Computed values

With DFT-r2SCAN, we obtain for rhombohedral BiAlCd2O6 (space group R3) (remark: doubtful) an average ε_∞ of 5.182 and a directionally averaged long-wavelength refractive index of 2.276.

Calculations on tetragonal Rh6TaHf (space group P4/mmm) with BLYP yield a volume of 15.7 Å3/atom.

Calculations on Mg4SSe3 (space group Pm-3m) (-1.5% uniaxial strain along [001], other dimensions held) with DD-r²SCANH yield a theoretical energy band gap of 3.41 eV.

Calculations on tetragonal ordered Cd0.75Hg0.25Pt (space group I4/mmm) with PET-OMAD-S (machine-learned potential) (remark: without LO-TO splitting) yield a maximum zone-center phonon frequency (no LO-TO splitting) of 173 cm^-1.